DFT results

compound	system	method	remark	length of the shortest adsorbate-to-surface N-Zn bond [Å]	largest adsorption-induced change in F-N bond length [Å]
NF3 on clean amorphous InGaZnO4	molecular adsorbate, areal density 0.86 nm⁻²	r2SCAN+rVV10	one small patch, and a learned potential made the glass; at best metastable, as a reacted form is lower in r2SCAN+rVV10	2.34	-0.028